bond cleavage in Si$_2$H$_6$* to yield SiH$_3$SiH$_2$* and H* on Ru(0001) with an acetylacetonate adlayer of 2.5 ligands nm⁻², 1.59 nm² cell, acac: acetylacetonate; harmonic transition-state theory on rev-vdW-DF2 (remark: this method missed its lab check on clean surfaces' barriers; any barrier to entering the layer is left out); log10 γ (reaction probability per gas-phase collision with the surface, no blocking by the layer, 300 °C) 0.0
2H-WSe$_2$, O$_{Se}$-V$_{W}$ associate, 2H polytype, at the measured lattice, charge -2, C1 but nearly Cs symmetry; RPBE (remark: the ground state's spin is unsure); mean O–W distance over 2 neighbors of the defect O atom in a 72-site cell with one k-point 1.971 angstrom